## Rb3ZnB5O10 (P2_1/c)
r2SCAN results
formation energy per atom: -2.44 eV per atom

## Pt2AlCrO8 (Immm)
r2SCAN results
DOS at the Fermi level: 0.31 per eV per atom

## CaLaAu4 (I-4m2)
r2SCAN results
interband imaginary permittivity ε″ at 3 eV: 5.8
interband imaginary permittivity ε″ at 5 eV: 7.2

## ScPd2Cu (P4/mmm)
r2SCAN results
L*: 82
CIELAB red-green coordinate a*: 0.00
colour coordinate b*: -3
C*ab: 3

## CmBS3 (Pna2_1)
HSE06 results
theoretical band-gap energy: 3.26 eV

## BiSn3Se6 (P2_1/m)
r2SCAN+rVV10 results
plasma frequency: 1.81 eV
RMS Fermi velocity: 4.49 ×10⁵ m/s
interconnect figure of merit ρλ: 72.2 ×10⁻¹⁶ Ω m²
smallest intraband plasma frequency: 0.52 eV
Drude plasma energy (maximum over directions): 2.86 eV
ρ0λ along the best axis: 30.6 ×10⁻¹⁶ Ω m²

## SrNiZn3 (Cmcm)
r2SCAN results
interband imaginary permittivity ε″ at 0.5 eV: 64
interband imaginary permittivity ε″ at 0.75 eV: 54
interband imaginary permittivity ε″ at 1 eV: 37
interband imaginary permittivity ε″ at 1.25 eV: 29
interband imaginary permittivity ε″ at 1.5 eV: 20
interband imaginary permittivity ε″ at 2 eV: 16

## Zr9Cu2P4 (P4/mbm)
r2SCAN results
NN Cu–P separation: 2.33 angstrom
NN Zr–P separation: 2.70 angstrom
NN Zr–Cu separation: 2.73 angstrom

## Ti3GeC2 (P63/mmc)
r2SCAN results
free-carrier plasma energy without interband screening: 4.21 eV
smallest principal value of unscreened ħω_p: 3.82 eV
lowest plasmon energy ħω_pl: 18.11 eV
solar absorptance of an opaque sample: 46 %
visible light transmittance of a 10 nm film: 24 %
hyperbolic window width: 0.00 eV

## Ca2Ni4RhGe3 (P-4m2)
r2SCAN results
average volume of calcium atoms by Bader partitioning: 12.8 Å3
average volume of nickel atoms by Bader partitioning: 14.8 Å3
average volume of rhodium atoms by Bader partitioning: 19.2 Å3
average volume of germanium atoms by Bader partitioning: 18.5 Å3

## Na2Sc2NpS6 (C2/m)
r2SCAN results
magnetization M: 0.00 μB/atom

## ZrRu5Ga4 (P4/mmm)
r2SCAN results
average volume of zirconium atoms by Bader partitioning: 12.0 Å3
average volume of ruthenium atoms by Bader partitioning: 17.1 Å3
average volume of gallium atoms by Bader partitioning: 11.3 Å3